DFT results

When bismuth selenide chloride (space group No. 186) is calculated with rVV10, the theoretical E_gap is 1.2 eV. When a sheet of SnPbSe₂ (double layer, 180° relative rotation, Pb over a deeper Se site) is calculated with rVV10, the theoretical E_gap is 0.0 eV. When ZnMg₃Se₂S₂ (space group No. 35) ((1,1) superlattice) is calculated with PBEsol+D3(BJ), the theoretical E_gap is 2.2 eV. When eta-Sn₄Au (space group No. 68) is calculated with r²SCAN, the theoretical E_gap is 0.0 eV. We ran HSE on a sheet of SnAt₂ (180°-twisted bilayer, At-on-Sn stacking) and found that its theoretical E_gap is 1.9 eV. We ran optB88-vdW on Rh₄La₂Si₄ON (space group No. 123) ((1,1) superlattice) and found that its theoretical E_gap is 0.0 eV. We ran HSE on PdErAsP (space group No. 129) and found that its theoretical E_gap is 0.0 eV. When In2BiAs (space group P-4m2) is calculated with HSE, the theoretical E_gap is 0.0 eV. We ran OFR2 on GaInZr₂ (space group No. 65) and found that its theoretical E_gap is 0.0 eV. We ran r²SCAN on PbInCu₁₀ (space group No. 47) and found that its theoretical E_gap is 0.0 eV. When IrLaAs (space group No. 109) is calculated with r²SCAN, the theoretical E_gap is 0.0 eV. When it is measured, the band gap is 0 eV (a metal, no gap). When Al₂AsP (space group No. 187) ((3,3) superlattice) is calculated with HSE, the theoretical E_gap is 0.0 eV. We ran HSE on chalcopyrite zinc silicon diphosphide and found that its theoretical E_gap is 2.0 eV. Experimentally, it has a band gap of 2.07 eV (chalcopyrite, 298 K, pseudodirect, possibly indirect). When SrCaVO3 (space group P2/m) (1 + 1 superlattice) is calculated with HSE12s (remark: not the ground state), the theoretical E_gap is 2.3 eV. We ran HSE on MgAlGaSe4 (space group P222) (3 + 3 superlattice) and found that its theoretical E_gap is 2.6 eV. When a sheet of Ca2In2S5 is calculated with GW (G₀W₀@r²SCAN), the theoretical E_gap is 2.7 eV. We ran MGGAC on BiCuPtBa₂Sb (space group No. 187) ((1,1) superlattice) and found that its theoretical E_gap is 0.0 eV. When lead(II) telluride (space group No. 194) is calculated with M06-SX, the theoretical E_gap is 0.5 eV. As measured, PbTe (rock-salt, Fm-3m) has a band gap of 0.3 eV. When MgCa₃N (space group No. 221) is calculated with optB88-vdW, the theoretical E_gap is 0.0 eV. We ran HSE on GaAlTi₄O₂ (space group No. 187) ((1,1) superlattice) and found that its theoretical E_gap is 0.0 eV. When Al₂Ga₆SrBa (space group No. 31) ((2,2) superlattice) is calculated with GGA-PBEsol, the theoretical E_gap is 0.0 eV. When AgAsS (space group Pnma) is calculated with SG4, the theoretical E_gap is 0.0 eV. When NbTaS₄ (space group No. 156) ((2,2) superlattice) is calculated with HSE06+D3(BJ), the theoretical E_gap is 0.0 eV. When Bi₂Se₂ICl (space group No. 156) ((2,2) superlattice) is calculated with HSE06+D3(BJ), the theoretical E_gap is 1.4 eV. When L12 titanium trialuminide is calculated with GGA-PBEsol, the theoretical E_gap is 0.0 eV. In the lab, TiAl3 (phase not stated) shows a band gap of 0 eV (metallic, no gap). When Ir₃Nb (space group No. 194) is calculated with mTASK, the theoretical E_gap is 0.0 eV. We ran WC on dysprosium(III) hydride (space group No. 194) and found that its theoretical E_gap is 0.0 eV. We ran HSE12 on Rh₂IrCoMo₂Ta₂ (space group No. 47) ((2,2) superlattice) and found that its theoretical E_gap is 0.0 eV. We ran DD-r²SCANH on ZnMgSr₂P₂F₂ (space group No. 115) ((1,1) superlattice) and found that its theoretical E_gap is 2.8 eV. We ran GGA-PBEsol on BaSrMg4Cu2In2 (space group P4mm) (1 + 1 superlattice) and found that its theoretical E_gap is 0.0 eV. When GeIBr (space group No. 156) ((3,3) superlattice) is calculated with LDA, the theoretical E_gap is 1.3 eV. When ZnSnTe₂ (space group No. 186) is calculated with sX-LDA, the theoretical E_gap is 0.4 eV.